| Crystal | Space group | Case | Functional | Remark | Result |
|---|---|---|---|---|---|
| orthorhombic Ba2CoAgAs2 | No. 25 | - | GGA-PBEsol | - | ΔE_f -0.6 eV per atom |
| HfSTe | - | sheet, bilayer, one layer rotated by 180°, S directly above S | PBE+D3(BJ) | - | theoretical electronic band gap 0.0 eV |
| trigonal Gd2LaYO6 | No. 156 | (1,1) superlattice | GGA-PBE | - | highest spin moment of any atom 6.882 μB |
| orthorhombic calcium dibromide | - | - | GGA-PBEsol | - | hole effective mass m_h* harmonically averaged over directions 0.864 mₑ |
| GeC3 | P-4m2 | - | GGA-PBE | - | lattice parameter along the a axis 2.861 Å; c lattice constant 4.254 Å; crystal density 5.180 g/cm3; nearest-neighbor distance averaged over all atoms 1.729 Å; average bond length from Ge to its 4 closest atoms 1.914 Å |
| SrCaFe2O4 | P4/mmm | 1 + 1 superlattice | revPBE | doubtful: it includes the strain energy of another functional's geometry | ΔE_f -1.8 eV per atom |
| tetragonal CuAgIn5Sn | No. 99 | (2,2) superlattice | r²SCAN | - | ΔE_f 0.1 eV per atom |
| orthorhombic BeBrCl | No. 49 | (2,2) superlattice | PBE+D3(BJ) | - | crystal density 2.835 g/cm3; nearest-neighbor distance averaged over all atoms 2.108 Å; lattice parameter along the a axis 5.402 Å; length of lattice vector b 10.13 Å; c lattice constant 5.325 Å; average bond length from Br to its 2 closest atoms 2.180 Å |